Q: What does RPBE on rescaled r2SCAN geometries give for a free-standing (100) slab, 1.07 nm thick, of Cu (copper) (space group Fm3̄m) (6 layers of atoms, upper face decorated with ordered hydrogen adatoms (7.8 nm⁻²), J ∥ [001], T = 300 K) (remark: not checked against measurements)?
A: The ballistic electrical conductance per unit transverse length is 9.43 G₀/nm, the Sharvin conductance per unit area is 0.663 ×10¹⁵ S/m², the bulk-normalized ballistic conductance per area is 0.631, the ratio of electrical conductivity to that of the bulk for a common constant relaxation time is 0.443 and the ballistic conductance relative to the clean film along the same crystal direction is 0.675.

Q: What does PBEsol + non-self-consistent spin-orbit coupling on rescaled r2SCAN geometries give for a free-standing 1.75 nm thick (0001) film of MoP (space group P-6m2) (11 atomic layers, both faces Mo-terminated, with 5.5 N atoms/nm² adsorbed in an ordered layer on the top face, 300 K, current along [11-20]) (remark: not checked against measurements)?
A: The ballistic conductance per unit width for a Fermi level shift of -0.2 eV is 10.4 G₀/nm, the ballistic conductance per unit width for a Fermi level shift of -0.1 eV is 10.6 G₀/nm, the ballistic conductance per unit width for a Fermi level shift of +0.1 eV is 9.99 G₀/nm and the ballistic conductance per unit width for a Fermi level shift of +0.2 eV is 9.74 G₀/nm.

Task: estimate the PBEsol on rescaled r2SCAN geometries result for a free-standing (111) slab, 1.42 nm thick, of Al₃Sc (scandium trialuminide) (space group Pm3̄m) (6-atomic-layer film with current flowing along [12̄1] at 300 K) (remark: not checked against measurements).
Answer: ballistic electrical conductance per unit transverse length 6.84 G₀/nm, Sharvin conductance per unit area 0.376 ×10¹⁵ S/m², bulk-normalized ballistic conductance per area 0.663 and ratio of electrical conductivity to that of the bulk for a common constant relaxation time 0.385

Q: What does PBEsol on rescaled r2SCAN geometries give for a free-standing (111) slab, 1.11 nm thick, of Ir (iridium) (space group Fm3̄m) (5 layers of atoms, upper face decorated with ordered hydrogen adatoms (7.8 nm⁻²), J ∥ [101̄], T = 300 K) (remark: not checked against measurements)?
A: The ballistic conductance per unit width for a Fermi level shift of -0.2 eV is 21.6 G₀/nm, the ballistic conductance per unit width for a Fermi level shift of -0.1 eV is 22.4 G₀/nm, the ballistic conductance per unit width for a Fermi level shift of +0.1 eV is 20.3 G₀/nm and the ballistic conductance per unit width for a Fermi level shift of +0.2 eV is 20.1 G₀/nm.

Task: estimate the r2SCAN result for a free-standing (100) slab, 0.63 nm thick, of Mo (molybdenum) (space group Im3̄m) (4 layers of atoms, upper face decorated with ordered chlorine adatoms (10.1 nm⁻²), J ∥ [011], T = 300 K) (remark: not checked against measurements; the adsorbed atoms are so close that they probably repel and overlap).
Answer: ballistic electrical conductance per unit transverse length 5.35 G₀/nm, Sharvin conductance per unit area 0.657 ×10¹⁵ S/m², bulk-normalized ballistic conductance per area 0.571 and ratio of electrical conductivity to that of the bulk for a common constant relaxation time 0.343

Q: What does PBEsol on rescaled r2SCAN geometries give for a free-standing 0.7 nm thick (10-10) film of Ru (space group P63/mmc) (6 atomic layers, both faces Ru-terminated and cut 0.78 Å above the next layer, with 8.7 F atoms/nm² adsorbed in an ordered layer on the top face, 300 K, current along [1-210]) (remark: not checked against measurements; functionals differ widely on its moments)?
A: The ballistic conductance per unit width for a Fermi level shift of -0.2 eV is 12.3 G₀/nm, the ballistic conductance per unit width for a Fermi level shift of -0.1 eV is 12.6 G₀/nm, the ballistic conductance per unit width for a Fermi level shift of +0.1 eV is 12.6 G₀/nm and the ballistic conductance per unit width for a Fermi level shift of +0.2 eV is 11.3 G₀/nm.

Q: What does RPBE on rescaled r2SCAN geometries give for a free-standing (100) slab, 0.71 nm thick, of CoSi₂ (cobalt disilicide) (space group Fm3̄m) (thickness 5 atomic layers, two Si-terminated surfaces, plus an ordered top-side H adlayer, areal density 7.1 at./nm², T = 300 K, I ∥ [011]) (remark: not checked against measurements)?
A: The ballistic conductance per unit width for a Fermi level shift of -0.2 eV is 7.06 G₀/nm, the ballistic conductance per unit width for a Fermi level shift of -0.1 eV is 6.72 G₀/nm, the ballistic conductance per unit width for a Fermi level shift of +0.1 eV is 7.37 G₀/nm and the ballistic conductance per unit width for a Fermi level shift of +0.2 eV is 8.12 G₀/nm.

Q: What does r2SCAN give for a free-standing 1.9 nm thick (110) film of RuAl (space group Pm-3m) (9 atomic layers, with 7.9 N atoms/nm² adsorbed in an ordered layer on the top face, 300 K, current along [001]) (remark: not checked against measurements)?
A: The ballistic electrical conductance per unit transverse length is 25.4 G₀/nm, the Sharvin conductance per unit area is 1.04 ×10¹⁵ S/m², the bulk-normalized ballistic conductance per area is 0.819 and the ratio of electrical conductivity to that of the bulk for a common constant relaxation time is 0.555.

Q: What does PBEsol give for a free-standing (111) slab, 0.68 nm thick, of Pt (platinum) (space group Fm3̄m) (3-atomic-layer film with current flowing along [101̄] at 300 K) (remark: not checked against measurements)?
A: The ballistic electrical conductance per unit transverse length is 16.9 G₀/nm, the Sharvin conductance per unit area is 1.93 ×10¹⁵ S/m², the bulk-normalized ballistic conductance per area is 0.901 and the ratio of electrical conductivity to that of the bulk for a common constant relaxation time is 0.725.

Q: What does PBEsol on rescaled r2SCAN geometries give for a free-standing (111) slab, 0.48 nm thick, of Ta (tantalum) (space group Im3̄m) (5-atomic-layer film with current flowing along [101̄] at 300 K) (remark: not checked against measurements; functionals differ widely on its moments)?
A: The ballistic conductance per unit width for a Fermi level shift of -0.2 eV is 4.47 G₀/nm, the ballistic conductance per unit width for a Fermi level shift of -0.1 eV is 4.18 G₀/nm, the ballistic conductance per unit width for a Fermi level shift of +0.1 eV is 5.15 G₀/nm and the ballistic conductance per unit width for a Fermi level shift of +0.2 eV is 4.94 G₀/nm.

Task: estimate the r2SCAN result for a free-standing (110) slab, 1.05 nm thick, of RhAl (rhodium aluminide) (space group Pm3̄m) (5 layers of atoms, upper face decorated with ordered chlorine adatoms (8 nm⁻²), J ∥ [001], T = 300 K) (remark: not checked against measurements; the adsorbed atoms are so close that they probably repel and overlap).
Answer: ballistic electrical conductance per unit transverse length 7.92 G₀/nm, Sharvin conductance per unit area 0.583 ×10¹⁵ S/m², bulk-normalized ballistic conductance per area 1.24, ratio of electrical conductivity to that of the bulk for a common constant relaxation time 0.996 and ballistic conductance relative to the clean film along the same crystal direction 0.877

Q: What does RPBE on rescaled r2SCAN geometries give for a free-standing 0.46 nm thick (111) film of TiAl (space group P4/mmm) (indices of the four-atom cell, 2 atomic layers, 300 K, current along [11-2]) (remark: not checked against measurements; a lower magnetic state may have been missed)?
A: The ballistic conductance per unit width for a Fermi level shift of -0.2 eV is 3.26 G₀/nm, the ballistic conductance per unit width for a Fermi level shift of -0.1 eV is 3.83 G₀/nm, the ballistic conductance per unit width for a Fermi level shift of +0.1 eV is 4.27 G₀/nm and the ballistic conductance per unit width for a Fermi level shift of +0.2 eV is 4.38 G₀/nm.

Q: What does RPBE on rescaled r2SCAN geometries give for a free-standing (001) slab, 0.99 nm thick, of Ru₂Si (space group Pnma) ([010] transport at 300 K, 16 atomic layers, two Si-terminated surfaces with an as-cut outer Si–Ru interlayer distance of 0.24 Å) (remark: not checked against measurements)?
A: The ballistic electrical conductance per unit transverse length is 8.81 G₀/nm, the Sharvin conductance per unit area is 0.685 ×10¹⁵ S/m², the bulk-normalized ballistic conductance per area is 0.928 and the ratio of electrical conductivity to that of the bulk for a common constant relaxation time is 0.839.

Task: estimate the r2SCAN result for a free-standing (100) slab, 1.11 nm thick, of W (tungsten) (space group Im3̄m) (7-atomic-layer film with current flowing along [011] at 300 K) (remark: not checked against measurements; the relaxation wasn't fully converged; magnetic here, unlike the bulk, perhaps spuriously; functionals differ widely on its moments).
Answer: ballistic electrical conductance per unit transverse length 13.0 G₀/nm, Sharvin conductance per unit area 0.908 ×10¹⁵ S/m², bulk-normalized ballistic conductance per area 1.15, ratio of electrical conductivity to that of the bulk for a common constant relaxation time 0.595 and majority-spin fraction of the ballistic conductance 55 %

Q: What does r2SCAN give for a free-standing (110) slab, 0.2 nm thick, of NiAl (nickel monoaluminide) (space group Pm3̄m) (1 ML, T = 300 K, I ∥ [11̄0]) (remark: not checked against measurements)?
A: The ballistic conductance per unit width for a Fermi level shift of -0.2 eV is 3.49 G₀/nm, the ballistic conductance per unit width for a Fermi level shift of -0.1 eV is 4.14 G₀/nm, the ballistic conductance per unit width for a Fermi level shift of +0.1 eV is 4.29 G₀/nm and the ballistic conductance per unit width for a Fermi level shift of +0.2 eV is 4.43 G₀/nm.

Task: estimate the PBEsol on rescaled r2SCAN geometries result for a free-standing (0001) slab, 0.55 nm thick, of Pd₂Si (palladium silicide) (space group P6̄2m) (3 atomic layers thick, each surface Pd/Si-terminated and cut 1.75 Å above the underlying Pd/Si layer, T = 300 K, current in the [112̄0] direction) (remark: not checked against measurements).
Answer: ballistic conductance per unit width for a Fermi level shift of -0.2 eV 2.66 G₀/nm, ballistic conductance per unit width for a Fermi level shift of -0.1 eV 3.43 G₀/nm, ballistic conductance per unit width for a Fermi level shift of +0.1 eV 6.96 G₀/nm and ballistic conductance per unit width for a Fermi level shift of +0.2 eV 6.63 G₀/nm